Simulation summary

Within transition-state theory with Eckart tunneling on ωB97M-V//ωB97X-D3(BJ), the gas-phase activation of SiH₂Cl₂ by Rh(Me-amd)(CO)₂ to give the oxidative addition product RhH(Me-amd)(SiHCl₂)(CO)₂ (Me-amd: N,N'-dimethylacetamidinate) (remark: this method missed its lab check on rates; may be far slower at low pressure) is found to have a common logarithm of the high-pressure limiting rate coefficient in cm³ molecule⁻¹ s⁻¹ at 100 °C of -20.1, a common logarithm of the high-pressure limiting rate coefficient in cm³ molecule⁻¹ s⁻¹ at 200 °C of -19.2, a common logarithm of the high-pressure limiting rate coefficient in cm³ molecule⁻¹ s⁻¹ at 300 °C of -18.5 and a common logarithm of the high-pressure limiting rate coefficient in cm³ molecule⁻¹ s⁻¹ at 400 °C of -18.0. Within HSE06, Al_Hf near the a-HfO₂/a-SiO₂ interface (within a-HfO₂, 0.2 Å beyond interface 2, first shell of 7 O) (remark: one site in one model) is found to have a total spin magnetization in charge state -1 of 0.00 Bohr magnetons, a closest-neighbor bond length of the Al atom, to O, charge state -1 of 1.714 Å and an IAO partial charge on Al (charge state -1) of 1.30 e. The band of the O-H stretch of weakly hydrogen-bonded OH bonded to Si (one mode per cell) at the reacting site after the step O-SiMe3* + SiH2Cl2 → O-SiH2Cl* + SiMe3Cl (earlier: SiMe3(NMe2) binds at O-H and loses NMe2 as HNMe2) on hydroxylated α-cristobalite SiO₂(101) (single silanols, 4.9 OH/nm²) (slab model with a cell area of 1.6 nm²) was studied in r2SCAN+rVV10 (remark: such values missed their lab check in r2SCAN+rVV10; the product may have lower forms; rough for a hydrogen-bonded group), where its anharmonic frequency (Morse estimate) equals 3547 cm-1. Iron on the gallium site complexed with lithium on the gallium site in wurtzite GaN in No. 186 (charge -2, spin 5/2, about Cs symmetry, nucleus: Li with 4 N at 2.03 to 2.08 Å, part of the defect, 3.13 Å from the atom with the most spin) was studied in PBEsol on HSE06 geometries, where its ⁷Li isotropic hyperfine coupling constant equals 0.93 MHz, its lithium-7 axial hyperfine parameter (A∥ − a_iso)/2 equals 0.93 MHz, its quadrupole coupling constant χ(⁷Li) equals -0.06 MHz and its site spin magnetisation (Voronoi-cell integration) equals 0.014 electrons.